Formula	System	Theory	Remark	Isotropic ⁶³Cu hyperfine coupling a [MHz]
α-quartz O₂Si	Ge–Cu defect pair (Ge_Si–Cuᵢ), charge +2, spin 1/2, about C1 symmetry, nucleus: Cu with 4 O at 1.88 to 2.24 Å, part of the defect and with the most spin	r2SCAN on HSE06 geometries	transition-metal guests' couplings missed their lab check; much of the isotropic part may be the PAW potential's error; the orbital term is left out, and may be large	132